monoclinic Cs3SrPu2O9 (Cm) by r2SCAN+U => depth of the opposite-spin VBM below the overall VBM 0.58 eV, CBM offset between the two spin channels 0.02 eV
rhombohedral EuHf(BO3)2 (R-3) by r²SCAN => depth of the opposite-spin VBM below the overall VBM 4.63 eV, CBM offset between the two spin channels 0.05 eV
triclinic C24H22CuN4O4 (P-1) by r2SCAN+rVV10 => depth of the opposite-spin VBM below the overall VBM 0.07 eV, CBM offset between the two spin channels 1.19 eV
cubic KRaGdWO6 (F-43m) by r²SCAN => depth of the opposite-spin VBM below the overall VBM 0.01 eV, CBM offset between the two spin channels 0.15 eV
weberite Na2NiFeF7 by r2SCAN+U => depth of the opposite-spin VBM below the overall VBM 0.17 eV, CBM offset between the two spin channels 2.32 eV
rhombohedral La6CmO12 (R-3) by r²SCAN => depth of the opposite-spin VBM below the overall VBM 0.03 eV, CBM offset between the two spin channels 1.65 eV
monoclinic Sn2WF8 (C2/m) by r2SCAN+U+rVV10 => depth of the opposite-spin VBM below the overall VBM 0.75 eV, CBM offset between the two spin channels 0.91 eV
EuAl2O(BO3)2 (R32) by r²SCAN => depth of the opposite-spin VBM below the overall VBM 4.58 eV, CBM offset between the two spin channels 0.11 eV
Ra2EuSbO6 (Fm-3m) by r²SCAN => depth of the opposite-spin VBM below the overall VBM 0.50 eV, CBM offset between the two spin channels 3.67 eV
monoclinic tungsten pentafluoride (WF5) (C2/c) by r2SCAN+U+rVV10 => depth of the opposite-spin VBM below the overall VBM 3.13 eV, CBM offset between the two spin channels 0.48 eV
monoclinic Cs3PuBr6 (P21/c) by r2SCAN+U => depth of the opposite-spin VBM below the overall VBM 1.15 eV, CBM offset between the two spin channels 1.71 eV
tetragonal CaGd4ON4 (I4/m) by r²SCAN => depth of the opposite-spin VBM below the overall VBM 0.83 eV, CBM offset between the two spin channels 0.58 eV
monoclinic WSi2O6 (C2/c) by r2SCAN+U => depth of the opposite-spin VBM below the overall VBM 2.34 eV, CBM offset between the two spin channels 0.97 eV
triclinic BaAg2PuCl8 (P-1) by r2SCAN+U => depth of the opposite-spin VBM below the overall VBM 0.03 eV, CBM offset between the two spin channels 1.15 eV
monoclinic Na2AgCeBr6 (C2) by r2SCAN+U => depth of the opposite-spin VBM below the overall VBM 0.68 eV, CBM offset between the two spin channels 0.86 eV
rhombohedral K2LaNb6Cl18 (R-3) by r²SCAN => depth of the opposite-spin VBM below the overall VBM 0.84 eV, CBM offset between the two spin channels 0.03 eV